{"formula": "wurtzite aluminum nitride", "sg": "P63mc", "case": "K substitutional on Al, charge -1, spin 1/2, about Cs symmetry, nucleus: Al with 4 N at 1.87 to 1.91 Å, 1.91 Å from the atom with the most spin", "xc": "r²SCAN on HSE06 geometries", "²⁷Al quadrupolar coupling constant [MHz]": 6.71, "site spin magnetisation (Voronoi-cell integration) [electrons]": 0.000}